tetragonal CrInAl2 [#139] by PET-OMat-S (machine-learned potential) → elastic-constant Debye temperature TD 392.5 K
monoclinic NaAuTeSe2 [#15] by PBEsol → elastic-constant Debye temperature TD 109.9 K